First-principles data

crystal & case & functional & remark & result \\
\hline
amorphous InGaZnO4 surface model (OH coverage = 6.9 nm⁻²) & band of the rock of CH3 bonded to C (mixed with the C-C stretch of CH3 bonded to C; the 3rd highest in wavenumber of 3 such; 2 modes per cell) at the reacting site after the step O-AlMe(OiPr)* + H2O → O-Al(OH)(OiPr)* + CH4 (earlier: AlMe2(OiPr) monomer binds at O-H and loses Me as CH4), 1.2 nm² cell & DFT (PBEsol) & such values missed their lab check in r2SCAN+rVV10; one small patch, and a learned potential made the glass; the product may have lower forms & harmonic wavenumber (intensity-weighted mean) 900 cm-1 \\
gallium monoarsenide & nearest-neighbor Sn_Ga–Cu_Ga pair, in its lowest form at each charge & r2SCAN meta-GGA & - & relaxation volume (charge -1, Fermi level at the valence band top) 6.0 Å³; relaxation volume (charge -1, Fermi level at the conduction band bottom) -11.7 Å³; slope of the formation energy with tensile biaxial strain in the (001) plane (charge -1, Fermi level at the valence band top, minimum over orientations) -32 meV/%; slope of the formation energy with tensile biaxial strain in the (001) plane (charge -1, Fermi level at the valence band top, maximum over orientations) -30 meV/%; slope of the formation energy with tensile strain under uniaxial stress along [110] (charge -1, Fermi level at the valence band top, minimum over orientations) -17 meV/%; slope of the formation energy with tensile strain under uniaxial stress along [110] (charge -1, Fermi level at the valence band top, maximum over orientations) -15 meV/% \\
rutile tin(IV) oxide & nearest-neighbor In_Sn–F_O pair, charge +1, spin 1/2, about Cs symmetry, nucleus: Sn with 5 O at 2.00 to 2.06 Å and 1 F at 2.17 Å, 3.91 Å from the atom with the most spin & DD-PBE0 on HSE06 geometries & the isotropic part lacks core polarization & isotropic ¹¹⁹Sn hyperfine coupling a 10.8 MHz; axial ¹¹⁹Sn hyperfine coupling b (A∥ = a + 2b) -0.33 MHz \\
Ge-Ge bond cleavage by F⁻ in the germanium cluster model GeH2(GeH3)-GeH3 in water & 6 further explicit waters, etchant at 1 mol/L, direct path with no adduct & r2SCAN-D4/SMD//B3LYP-D4 & this method missed its lab check; no saddle was found, so a constrained structure stands in for it; in ωB97M-V/SMD it lies below a neighboring minimum, so is no barrier from that side & Gibbs energy of the first transition state relative to the separated reactants (Ge-F forms and Ge-Ge breaks, 25 °C) 134.7 kJ/mol \\